Computed values

According to r2SCAN+rVV10, the reaction Pd(DME)* + 2 Cl* → Pd vacancy + PdCl2(DME)(g) (DME = 1,2-dimethoxyethane) at a top Pd atom (originally bonded to 4 Cl) on α-PdCl$_2$(110) surface (A = 1.55 nm² per surface cell) (remark: not checked against measurements; a state may be metastable) has an energy required for desorption of the etch product of 3.17 eV.
According to r2SCAN+rVV10, Mg/Ta co-doped zinc-blende GaN (8.33% Mg and 4.17% Ta, as fractions of cation sites) (fully relaxed, single Ga$_{42}$Mg$_4$Ta$_2$N$_{48}$ SQS) has a volume per cation of 23.12 Å³.
At the GGA-PBEsol level, the band of the bend of OH bonded to two Al (mixed with the bend of CH bonded to two C; the 4th highest in wavenumber of 4 such; one mode per cell) at the reacting site after the step O-H* + Hf(MeCp)2Me(OMe) → O-Hf(MeCp)2(OMe)* + CH4 on hydroxylated α-Al$_2$O$_3$(0001) surface with 15.3 bridging OH groups per nm² (A$_{cell}$ = 1.4 nm²) (remark: such values missed their lab check in r2SCAN+rVV10; the product may have lower forms; less sure, as it couples to atoms that were held) shows a harmonic vibrational frequency of 606 cm^-1.
According to HSE06 ΔSCF on r2SCAN+rVV10 geometries, a C atom (in C2H6GaO; bonded to 3 H and C) of the adsorbed product of the step O-GaEt2* + H2O → O-GaEt(OH)* + C2H6 (earlier: GaEt3 binds at O-H and loses Et as C2H6) on HfO$_2$($\bar{1}$11) (monoclinic, hydroxylated, 2.3 terminal OH nm⁻² + 2.3 bridging OH nm⁻²) (adsorbed at a surface density of 0.76 × 10¹⁴ per cm²) (remark: not checked against measurements; the product may have lower forms) has a C 1s BE shift from TEGa vapor (reference atom: C bonded to 3 H and C) of -0.15 eV.
According to r²SCAN, substitutional tin on the phosphorus site in zinc-blende GaP (lowest-energy structure taken separately for each charge) (remark: not checked against measurements) has a relaxation volume in charge state -1 with the Fermi level at the valence band maximum of 15.4 Å³, a V$_{rel}$ (q = -1, E$_F$ = CBM) of 18.5 Å³, a slope of defect formation energy vs. (001) biaxial tensile strain, charge state -1, Fermi level at VBM of -97 meV/% and a rate of change of formation energy with axial tensile strain, stress applied along [110] only, charge -1, electron chemical potential at the valence band maximum of -48 meV/%.
At the r²SCAN level, an In atom (bonded to 5 O; 2.98 Å from the defect) at an O vacancy holding two H (charge +2; as one H on metal and a hydroxyl; the missing O was bonded to 2 In and 1 Zn; nearest metals Zn at 1.8 Å, In at 2.2 Å, In at 2.5 Å, In at 3.4 Å and In at 3.4 Å) in amorphous In-Zn oxide (In:Zn = 5:1) (remark: such values missed their lab check, which had only other elements; a learned potential made the glass) shows an indium-115 quadrupolar coupling C_Q of 206 MHz and an asymmetry parameter η of the electric field gradient tensor of 0.11.
At the PBEsol ΔSCF on r2SCAN+rVV10 geometries level, a C atom (bonded to 3 H and N; one of 2 alike) of intact adsorbed SiMe3(NMe2) on fluorinated ZnO(10$\bar{1}$0) surface of wurtzite, 11.9 F per nm² (adsorbed at a surface density of 0.75 × 10¹⁴ per cm²) (remark: not checked against measurements; the surface is metastable, as it has a lower form; a bond of the surface opens) shows a shift in carbon 1s binding energy from its value for C bonded to 3 H and one N in N,N-dimethyltrimethylsilylamine vapour of 0.92 eV.
At the harmonic transition-state theory on rev-vdW-DF2 level, the dissociation of adsorbed SiHCl$_3$ into adsorbed SiCl$_3$ and H on the Si-terminated C54-TiSi$_2$(111) surface precovered with 4.4 CH$_3$CH(CH$_3$)O/nm² (lateral cell area: 1.36 nm²) (remark: this method missed its lab check on clean surfaces' barriers; the layer has a lower arrangement that the search missed; the barrier may be too high, as the path starts above the reactants' lowest state; the surface itself rearranges; counts from the reactant's rearranged layer; the top may be too high, as its layer is in a higher form than the reactant's; the search may have missed a lower arrangement of the layer; the barrier may be too low, as DFT didn't follow the whole path; may be too fast, as any rise to the separated fragments isn't counted) shows a log10 of the probability of reaction per impinging gas molecule at 300 °C, provided the layer does not block it of -14.9.
At the RPBE//rev-vdW-DF2 level, the elementary step HI* → H* + I* on the (110) surface of RhAl terminated by both Al and Rh, pre-covered with 7.9 P per nm² (lateral cell area: 1.01 nm²) (remark: the layer has a lower arrangement that the search missed; the search may have missed a lower arrangement of the layer; no saddle, as the path falls straight to the products; a reactant or product has no intact minimum) shows an apparent barrier along the proposed path, referenced to the gas-phase reactant of 0.09 eV.
At the ωB97M-V/SMD//B3LYP-D4 level, the second intermediate of Ge–Si bond hydrolysis assisted by NH$_3$ in Ge(SiH$_3$)$_2$(OH)–SiH$_3$ (SiGe cluster model) in aqueous solution (3 further explicit waters, etchant at 1 mol/L, associative path; at this point: with the bond broken and a new group on the center) shows an IAO atomic charge at the Ge centre of 0.83 e and an IAO charge on the leaving Si of -0.28 e.
According to PW6B95-D3(BJ)//ωB97X-D3(BJ), the reactant complex of the gas-phase ligand exchange YCl3 + SiH2I2 → YCl2I + SiH2ClI (singlet) (remark: not checked against measurements) has a ΔH_298 with respect to the isolated reactants of -74.9 kJ/mol.
At the RPBE+D4 level, H diffusion along the coincidence interface of Mo(110) with two sheets of graphene (near-coincidence match of 16:22 surface cells, in-plane rotation 6.2°, misfit accommodated by straining graphene -0.1% and -2.6%) (remark: the same calculation in r2SCAN missed its lab check; an idealized interface; its electronic state is unsure; its dispersion energy is unsure) shows an E$_a$ along [$\bar{1}$11], with any defect formation energy included of 0.27 eV, an E$_a$ along [1$\bar{1}$2], with any defect formation energy included of 0.27 eV, a minimum activation energy over directions, referenced to bulk diffusion of 0.12 eV and a difference between grain-boundary and bulk activation energies plus segregation energy (lowest-barrier direction) of -0.67 eV.
At the HSE06 on r2SCAN+rVV10 geometries level, polar orthorhombic (Pca21) ZrO2 with Ce on 12.5% of the cation sites ((001) film at +2% biaxial strain, one quasi-random Zr28Ce4O64 cell, lowest unconstrained path found for polarization reversal in 32 formula units) (remark: not checked against measurements; the path passes a structure below both polar states) shows a ΔE$_{sw}$ (switching barrier) of 3.6 meV per formula unit.
According to r2SCAN on HSE06 geometries, substitutional cadmium on the tin site in cassiterite (SnO$_2$) (charge -1, spin 1/2, about C2h symmetry, nucleus: Sn with 6 O at 1.98 to 2.08 Å, 3.89 Å from the atom with the most spin, mean of 2 alike) has a local spin population from Voronoi analysis of 0.000 electrons.
According to r2SCAN with semicore states, an O atom (bonded to 4 In at 2.11 to 2.46 Å) in amorphous phase of In-Ga-Zn-O with 10:1:1 cation stoichiometry (quenched structure 7, no defects) (remark: such values missed their lab check; a learned potential made the glass) has a ¹⁷O quadrupolar coupling constant C_Q of 1.73 MHz.
At the HSE level, an O vacancy near the interfaces of Hf$_{0.5}$Zr$_{0.5}$O$_2$ over SiO$_2$ on Si(001) (0.6 Å into the amorphous SiO2 from interface 2, the first interface of SiO2 with Hf0.5Zr0.5O2, at a site bonded to 2 Si) (remark: one site in one model; a metastable level; the carrier is trapped on other atoms nearby; not converged with the cell's size; this method missed its lab check; includes rebonding) shows a ΔQ (+2/+1) of 6.4 amu^½ Å.
According to r²SCAN, an oxygen self-interstitial in hexagonal La$_2$O$_3$ in P$\bar{3}$m1 (q = 0, 6-fold coordinated O site, Ci symmetry (nearly C2h)) has an O–O bond length at the defect of 1.454 angstrom and a total spin magnetic moment of 0 Bohr magnetons.
At the PBEsol on rescaled r2SCAN geometries level, cleavage through a sheet of Zr on Cu sites in the (100) plane of Cu in Fm-3m (3.92 Zr per nm² or 1 per 4 primitive cells of the plane, neutral cell, cut between atomic planes 1.79 Å apart) (remark: not checked against measurements) shows a relaxed W$_{sep}$ (total for the two surfaces) of 3.35 J m-2.
According to transition-state theory on r2SCAN+rVV10, Au/Zn(0001) (single adatom) (remark: this method missed its lab check on barriers; only a scale, as the barrier is under 3 kT) has an adatom hop rate per path along the easy diffusion direction at 250 °C of 8.9e+10 s⁻¹ and an adatom hop rate per path along the easy diffusion direction at 400 °C of 1.6e+11 s⁻¹.
At the r2SCAN ΔSCF level, an N atom (bonded to 4 Ti at 1.94 to 2.29 Å and 1 La at 2.40 Å; bonded to the added La; 0.3 Å into the electrode from the electrode's outer plane) at La on Ti's site (0.6 Å outside the electrode's outer plane) in a stack of m-ZrO$_2$(010) with TiN(001) top and bottom electrodes and 5.5 additional O atoms per nm² (remark: atoms' shifts narrowly missed their lab check; one small model of the interface) shows a N 1s XPS peak position in binding energy (E$_F$ = 0, calibrated to one measured peak) of 396.02 eV and a N 1s core-level shift relative to the mean binding energy inside the defect-free electrode of -1.16 eV.
According to ωB97M-V/C-PCM//B3LYP-D4, the Ge-F bond of Ge(OH)$_3$-F cleaved by HF with H$_3$O⁺ in water (associative route in 1 M pre-associated etchant with 3 extra explicit solvent waters) (remark: this method missed its lab check) has a reactant-complex free energy at 25 °C, referenced to the free reactants of 33.0 kJ/mol, a free energy of TS1 (Ge–F formation with H transfer) relative to the isolated reactants at 25 °C of 37.0 kJ/mol, a relative Gibbs energy of the intermediate adduct (25 °C, separated reactants taken as zero) of 19.9 kJ/mol, a free-energy change from the separated reactants to the second transition state (Ge–F bond scission accompanied by hydrogen transfer) at 25 °C of 34.3 kJ/mol and a ΔG of the product complex vs. separated reactants (25 °C) of 34.7 kJ/mol.
At the PBEsol ΔSCF on r2SCAN+rVV10 geometries level, an N atom (in C2H6N; bonded to 2 C, and to 2 Ir of the surface) of the adsorbed product of the step Ti(NMe2)4 → Ti(NMe2)3* + NMe2* on clean (111) surface of iridium (adsorbed at a surface density of 0.98 × 10¹⁴ per cm²) (remark: its lab check passed, but had no case like this; the product may have lower forms) shows a N 1s core-level binding energy (CLBE, Fermi-level reference, aligned to one measured peak) of 398.91 eV.
According to PBE0-D3(BJ)//ωB97X-D3(BJ), the gas-phase dissociative ionization e⁻ + Si(OMe)3(dmae) → Si(OMe)3 + dmae⁺ (rearranged) + 2 e⁻ (dmae: 2-dimethylaminoethoxo) (remark: not checked against measurements) has a thermochemical reaction threshold ΔE(0 K) of 9.86 eV.
At the r2SCAN+rVV10 level, a (001)-oriented ferroelectric KNbO$_3$ film (P4mm) sandwiched between short-circuited VN(001) electrodes (16 cation planes thick, ending in NbO2 below and KO above, rock-salt VN strained to fit the film, started as one domain, polarized away from the top interface, at the interface that the polarization points toward) (remark: not checked against measurements) shows an O(film)–V(electrode) contacts per unit interface area of 12.7 per nm², a minimum distance between O in the film and V in the electrode of 2.03 angstrom, a ⟨d⟩ of O(film)–V(electrode) contacts of 2.06 angstrom, a Nb(film)–N(electrode) contacts per unit interface area of 6.3 per nm², a minimum distance between Nb in the film and N in the electrode of 2.21 angstrom and an average length of interfacial contacts between Nb atoms of the film and N atoms of the electrode of 2.21 angstrom.
According to PW6B95-D3(BJ)//ωB97X-D3(BJ), the gas-phase ligand exchange RhCl(PF3)2 + Al(C2H5)3 → Rh(C2H5)(PF3)2 + Al(C2H5)2Cl (remark: not checked against measurements) has a ΔH$_{rxn}$ at 298 K of -111.0 kJ/mol.
At the HSE level, substitutional titanium on the magnesium site in tetragonal ordered Mg$_{0.5}$Zn$_{0.5}$Se in P$\bar{4}$m2 (ordered alloy) shows a distance between Ti and its nearest neighbor Se in the +2 charge state of 2.40 angstrom, a Δr(Ti) from the lattice site, q = +2 of 0.01 angstrom, a distance between Ti and its nearest neighbor Se in the +1 charge state of 2.47 angstrom, a Δr(Ti) from the lattice site, q = +1 of 0.01 angstrom, a distance between Ti and its nearest neighbor Se in the 0 charge state of 2.57 angstrom and a Δr(Ti) from the lattice site, q = 0 of 0.00 angstrom.
At the DD-RSH-CAM + a hydrogenic model with r2SCAN's band mass level, substitutional silicon on the aluminum site in cubic ordered Ga$_{0.75}$Al$_{0.25}$P in P$\bar{4}$3m (ordered alloy) (remark: this method missed its lab check) shows a (1+/0) CTL above the VBM of 2.33 eV and a (1+/0) CTL below the CBM of 0.04 eV.
At the r2SCAN+rVV10 on rev-vdW-DF2 geometries level, an ordered monolayer of the phosphonic acid C11H26NO3P (R-PO(OH)2 → RPO3H* + ½ H2, R = 11-aminoundecyl) on (111) face of bare platinum (remark: not checked against measurements; a small difference, which magnifies errors) shows a grafting energy per additional molecule between grafting densities of 3.75 and 4.28 nm⁻² (negative = favourable) of -1.2 eV.
According to HISS + transition-state theory with r2SCAN prefactors, an O vacancy with one H inside, in amorphous GaZnO (cation ratio Ga:Zn = 2:1) (site-averaged) (remark: a learned potential made the glass; not checked against measurements) has a common logarithm of the jump frequency in s⁻¹ for the lowest-barrier H migration step among metal cations, charge state +1, at 100 °C of -14.4, a common logarithm of the jump frequency in s⁻¹ for the lowest-barrier H migration step among metal cations, charge state +1, at 250 °C of -6.5 and a common logarithm of the jump frequency in s⁻¹ for the lowest-barrier H migration step among metal cations, charge state +1, at 400 °C of -2.1.
According to r2SCAN+rVV10, a T-phase (P42/nmc) Hf$_{0.5}$Zr$_{0.5}$O$_2$ (101) film with 5 layers of metal ions and vacuum on both sides (orientation referred to a 3.6 Å × 3.6 Å × 5.2 Å cell, cation planes alternately Hf and Zr, peroxide formed by adding 1 O per 45 Å² to each face) (remark: not checked against measurements; the bare film is only metastable) has a ΔE$_{rxn}$ for bare film + O$_2$ → surface peroxide, per O added (negative if exothermic) of -0.130 eV and an ionisation potential shift relative to the clean slab (measured from the bulk valence band maximum, averaged over the two faces) of 0.61 eV.
According to HSE, a pair made of substitutional zirconium on the silicon site and substitutional zirconium on the silicon site in alpha-quartz SiO$_2$ (total spin moment of 1 μB in the +1 charge state and 0 μB in the 0 charge state) (remark: it has rearranged away from the named sites; the pair isn't bound at some charges; from an extrapolated curve; such values missed their lab check) has an E(q = +1, R$_{eq}$ of q = 0) − E(q = +1, R$_{eq}$ of q = +1) of 1.75 eV.
According to r2SCAN+rVV10//rev-vdW-DF2, the reaction Mo((CH3)3CN)2(HN(CH3)2)(NH)* → Mo((CH3)3CN)2(NH)* + HN(CH3)2* on Mo/N-terminated β-Mo2N(001) (remark: the same calculation in rev-vdW-DF2 missed its lab check) has an energy barrier for the surface reaction from the adsorbed initial state of 0.36 eV.